Simulation summary

Crystal  Space group  Case  Theory  Calculated band gap [eV]  measured
Pb3Ti2O5F4  I4/mmm  at 4 GPa  rSCAN  2.08  -
B-ditantalum pentoxide  C2/c  +1.5% uniaxial strain along [100]  HSE06  4.53  unstrained Ta2O5 (phase not stated): band gap = 4.0 eV (approximate)
CeNF  R-3m  +3.6% shear strain between [1-100] and [0001]  PBEsol  0.97  -
InAlS3  P63/mmc  -  PBEsol  1.12  -